the Hf-Ni-Ga-Bi compound Hf₂Ni₂GaBi (space group I4̄2d) was studied in GGA-PBEsol, where its ΔH_f equals -0.53 eV atom⁻¹.
A neutral Ni-on-Pt antisite (next to 12 Pt) in Pt3Ni (space group P-6m2) (36-atom cell) was studied in GGA-PBEsol, where its density of states within about 0.4 eV of the Fermi energy equals 1.571 states/eV per atom, its spin polarization near the Fermi level equals -39.83 %, its total magnetic moment per cell equals 15.07 Bohr magnetons and its largest local magnetic moment (spin contribution) equals 0.886 Bohr magnetons.